Simulation summary

ZrSiO4 (I41/amd), Al on Si's site next to F on O's site, charge -1, spin 1/2, about Cs symmetry / PBEsol on HSE06 geometries / N↑ − N↓ summed over all Al atoms: 0.00 electrons / N↑ − N↓ summed over all F atoms: 0.03 electrons / N↑ − N↓ summed over all O atoms: 0.17 electrons / N↑ − N↓ summed over all Si atoms: 0.03 electrons / N↑ − N↓ summed over all Zr atoms: 0.77 electrons